DFT results

formula & case & method & remark & impurity segregation energy at the preferred site with respect to an interstitial position in bulk Cu (negative = exothermic) [eV] \\
\hline
H at the fcc Cu Σ9 (221)[1-10] symmetric tilt GB & one solute atom per 0.77 nm² & DFT (PBEsol) & the same calculation in r2SCAN missed its lab check & -0.18 \\